First-principles data

DFT (r2SCAN) run on Sr2PtGe (strontium platinum germanide) (space group R3m) finished: bulk modulus = 25 GPa